First-principles data

Task: estimate the rev-vdW-DF2 result for the reaction Ta(HN(CH3)2)(N(CH3)2)2N* → Ta(N(CH3)2)2N* + HN(CH3)2* on N-terminated ε-TaN(10-11).
Answer: breaking Ta-N bond distance at the TS 4.09 Å, imaginary frequency of the transition state (magnitude, rigid slab) 81 cm^-1, transition-state net Bader charge of the adsorbate -0.29 e and E_ZPE(TS) − E_ZPE(IS) -0.06 eV